{"formula": "BaSrMgZnSi2", "sg": "Pmm2", "case": "1 + 1 superlattice", "xc": "DFT (PBEsol)", "reflectance at 589 nm [%]": 54.85, "extinction coefficient at 589 nm": 3.175, "refractive index at 193 nm": 0.675, "extinction coefficient at 193 nm": 1.775}
{"formula": "Bi2TaNbO8", "sg": "P-1, No. 2", "case": "2/2 superlattice", "xc": "DFT (r2SCAN)", "energy of formation [eV/atom]": -2.38}
{"formula": "Sc6SiGeS4", "sg": "Pmmm", "case": "1 + 1 superlattice", "xc": "HSE12+SOC", "volume [Å³/atom]": 18.6}
{"formula": "CrMoB3", "sg": "Amm2, No. 38", "case": "1/1 superlattice", "xc": "PBEsol+DMFT", "largest lasting moment of a d shell in the paramagnet [μB]": 0.853, "largest instantaneous moment of a d shell [μB]": 2.089, "mass enhancement of the quasiparticles": 1.618}
{"formula": "ScTiAu2", "sg": "Pmm2, No. 25", "case": "1/1 superlattice", "xc": "SevenNet-l3i5 (machine-learned potential)", "volume [Å³/atom]": 18.6}
{"formula": "cubic perovskite YAlO3", "sg": "Pm-3m", "measured": "YAlO3 (Pnma): refractive index = 1.95", "xc": "GW (G₀W₀@HSE06)", "onset of strong absorption (10 per μm) [eV]": 6.965, "reflectance at 589 nm [%]": 10.23, "refractive index at 589 nm": 1.940, "extinction coefficient at 589 nm": 0.000, "refractive index at 193 nm": 2.382, "extinction coefficient at 193 nm": 0.007}
{"formula": "MnNiSeS", "sg": "Pmm2", "case": "1 + 1 superlattice", "xc": "DFT-LDA", "density of states within about 0.4 eV of the Fermi level [states/eV per atom]": 0.606}
{"formula": "Rb2CuP", "sg": "Cmcm, No. 63", "xc": "PET-OMAD-S (machine-learned potential)", "highest zone-centre vibration of the computed cell [cm⁻¹]": 342.8}
{"formula": "LaCmBr3Cl3", "sg": "P-6, No. 174", "case": "1/1 superlattice", "xc": "PBE0-1/3", "largest spin moment on one atom [μB]": 6.774}
{"formula": "RuNiAu2", "sg": "P4mm, No. 99", "xc": "DFT (PBEsol)", "volume [Å³/atom]": 14.4}
{"formula": "InIr5", "sg": "P-3m1, No. 164", "xc": "DFT (r2SCAN)", "density [g/cm³]": 19.72, "mean distance to the nearest neighbour [Å]": 2.730, "lattice constant a [Å]": 2.792, "lattice constant c [Å]": 13.42, "mean distance from Ir to its 12 nearest neighbours [Å]": 2.767}
{"formula": "Zr4Co4NiPd", "sg": "Pmmn, No. 59", "case": "2/2 superlattice", "xc": "DFT (r2SCAN)", "volume [Å³/atom]": 15.4}